First-principles data

Task: estimate the r²SCAN with the RPA's correction result for the neutral Pt vacancy (V_{Pt}) in TaPt5Si in P4/mmm, tetragonal.
Answer: energy of a vacancy of Pt with the RPA's correction 1.56 eV